| crystal | symmetry | case | functional | remark | result |
|---|---|---|---|---|---|
| CuGaTeS | I212121 | (110) surface, ending in CuGaTe2 over CuGaS2, from the bulk band edges | r2SCAN | - | electron affinity 4.30 eV |
| Ba2ZnSi2O7 | C2/c | K on Ba's site, in the growth that favours it most | r²SCAN with HSE06 band edges | further charges may be stable | formation energy with Fermi level in mid gap -0.11 eV |
| V₀.₇₅Pd₀.₂₅F₃ | #15 | substitutionally disordered alloy | r²SCAN+U | - | mean sizes of spin moments in atomic spheres (V) 1.31 μB; mean sizes of spin moments in atomic spheres (Pd) 1.21 μB |
| U3Ni3Sn4 | I-43d | neutral Ni vacancy, Ni-rich | r2SCAN | - | unrelaxed formation energy 1.07 eV; change of net moment 0.3 μB |
| AgGaSiS₄ | #82 | interstitial H atom | r²SCAN with HSE06 band edges | - | transition level above valence band (+1/-1) 2.20 eV; transition level below conduction band (+1/-1) 1.36 eV |
| calcite-type MgCO₃ | - | O monovacancy | r²SCAN with HSE06 band edges | - | zero phonon line (electron capture at charge +1) 4.32 eV; relaxation energy (electron capture at charge +1) 1.96 eV; mean phonon energy (electron capture at charge +1) 109 meV; lower bound on the Huang Rhys factor (electron capture at charge +1) 18.0; classical barrier to nonradiative capture (electron capture at charge +1) 0.71 eV; emission peak if radiative (electron capture at charge +1) 2.35 eV |
| BaCuP₂O₇ (001) | #2 | terminated by BaO over PO₂ | r2SCAN | - | surface energy 0.69 J/m2 |
| wurtzite-stannite Cu₂MgSiS₄ | - | Cu vacancy (V_Cu) diffusion, ion charge: 1, path: the easiest | r²SCAN on a learned potential's paths | - | migration barrier 0.85 eV |
| GeO | #29 | O self-interstitial, at the chemical potential limit most favorable to the defect | r²SCAN+rVV10 with HSE06 band edges | further charges may be stable | formation energy with Fermi level at valence band top (charge 0) 1.32 eV; formation energy with Fermi level at valence band top (charge -2) 3.99 eV |
| MgZn₄S₅ | #156 | Li substitutional on Mg, Wyckoff site 1a, x = 0, y = 0, z = 0 | r²SCAN with HSE06 band edges | further charges may be stable | transition level above valence band (0/-1) 0.48 eV; transition level below conduction band (0/-1) 2.97 eV |
| NbO(AsO₄) | #85 | Cl substitutional on O, 2c position, (x, y, z) = (0.25, 0.25, 0.73) | HSE06 | further charges may be stable | transition level above valence band (+1/0) 3.81 eV; transition level below conduction band (+1/0) 1.02 eV |
| V₃SiC (130) | #63 | terminated by Si over V | r2SCAN | - | surface energy 2.00 J/m2 |
| xifengite (Fe₅Si₃) | - | (101̄1) slab, terminated by Fe over FeSi | r2SCAN | - | moment within spheres of topmost atoms (Fe) 2.90 μB |
| GeNb3S6 | P63/mcm | neutral S vacancy, S-rich | r2SCAN | - | formation energy 3.32 eV |
| In₄AsP₃ | #38 | - | r²SCAN+rVV10 | - | nearest neighbours (In–P) 2.55 Å; nearest neighbours (In–As) 2.60 Å |
| GaN | - | complex formed by a C substitutional on N and a Ga monovacancy | HSE06 | C_N–v_Ga(+2) can rearrange into a lower defect; C_N–v_Ga can rearrange into a lower defect | net spin moment (charge +2) 0 μB |
| LiVO2(TeO3) | P212121 | Li vacancy, in the growth that favours it most | r²SCAN with HSE06 band edges | - | formation energy with Fermi level at valence band top (charge -1) 2.91 eV |
| Na₂YbCdSb₂ (011) | #26 | terminated by Yb over Sb | r²SCAN+rVV10 | - | work function 3.52 eV |
| Zr₂SeS₃ | #12 | Se antisite on the S site, most favourable growth environment for this defect, position 4i, (x, y, z) = (0.13, 0, 0.19) | r²SCAN+rVV10 with HSE06 band edges | - | formation energy with Fermi level at valence band top (charge 0) 0.00 eV |
| cubic HfV₂O₇ (100) | #205 | terminated by O over V | r2SCAN | - | surface energy 0.57 J/m2 |
| Sr4SbAsO | I4mm | F on O's site, in the growth that favours it most | r²SCAN+rVV10 with HSE06 band edges | - | formation energy with Fermi level in mid gap -0.31 eV |
| inverse Heusler Fe₂CoGe | - | neutral Co monovacancy, Co-rich regime | r2SCAN | - | formation energy 1.01 eV |
| borcarite (Ca₄Mg[B₄O₆(OH)₆](CO₃)₂) | - | (100) slab, terminated by H over 2 O, from the bulk band edges | HSE06 | - | electron affinity 0.23 eV |
| K₄CdCl₆ (112̄0) | #167 | terminated by 2 K over 2 Cl, from the bulk band edges | HSE06 | - | ionization potential 6.84 eV |
| AgZn₂GaSe₄ | #121 | Sr substitutional on Ag, at the chemical potential limit most favorable to the defect | r²SCAN with HSE06 band edges | - | formation energy with Fermi level at valence band top (charge +1) 0.68 eV; formation energy with Fermi level at valence band top (charge 0) 2.50 eV |
| Nb₂RuPtSn₂ (001) | #122 | terminated by Nb₂Sn₂ over RuPt, from the bulk band edges | r2SCAN | - | electron affinity 3.95 eV |
| Rb₂Sb₂Se₃S | #1 | - | r²SCAN+rVV10 | - | computed least direct gap 1.75 eV; computed band gap with spin-orbit coupling 1.63 eV |
| Gd₂Ge₂O₇ (110) | #12 | terminated by 2 O over Gd | r2SCAN | - | moment within spheres of topmost atoms (Gd) 6.82 μB |
| BaInGaF6 | P3m1 | self-trapped hole | r2SCAN | - | trapping energy 1.40 eV; level above valence band 3.03 eV; distortion energy 1.63 eV; hopping barrier 0.51 eV |
| C15 ScAl₂ (100) | - | terminated by 2 Al over Sc | r2SCAN | - | work function 4.32 eV |
| HfNi₂Si₂ (001) | #139 | terminated by half a layer of Hf over Si | r2SCAN | - | work function 3.71 eV |
| CdZnS₂ | #26 | S self-interstitial | r²SCAN with HSE06 band edges | - | unpaired electrons (charge +1) 1; unpaired electrons (charge 0) 0.00 |